compound; symmetry; case; method; volume per atom [Å^3/atom]
Fe4IrMnSi2; P-4m2; -; PET-OMat-S (machine-learned potential); 11.6
Na3VTe4; R3m; 3 GPa; LDA; 25.3
Cu2ZnSiS2Se2; P1; -; r2SCAN; 19.5
TaW2Ge; Ama2; -; SevenNet-0 (machine-learned potential); 15.9
In5BiSe4; Immm; -; PBEsol; 25.7
Sc4P3Bi; Pm-3m; -; SOGGA11; 21.5
Nb4CoPtAl6; P-3m1; -1.6% biaxial strain in the (0001) plane; PBEsol; 14.6
ordered Hf0.125Zr0.875; Immm; -; r2SCAN; 23.1